r2SCAN+rVV10 run on Br6WXe (C2/c, monoclinic), spin polarisation off finished: formation energy = -0.48 eV/atom
r²SCAN run on BrOTi (Pmmn, orthorhombic) finished: formation energy = -2.40 eV/atom
GGA-PBE run on IrRe2Ta3 (P-3m1, trigonal) finished: formation energy = -0.35 eV/atom
r²SCAN run on CoRh3 (P63/mmc, hexagonal) finished: formation energy = 0.00 eV/atom
GGA-PBE run on NiSc6Si3 (Amm2, orthorhombic) finished: formation energy = -0.65 eV/atom
r²SCAN run on CsKCdO2 (P21/c) finished: formation energy = -1.27 eV/atom
r²SCAN run on NiSc3Si3 (C2/m, monoclinic) finished: formation energy = -0.89 eV/atom
GGA-PBE run on CdKNaTe2 (P-1, triclinic) finished: formation energy = -0.80 eV/atom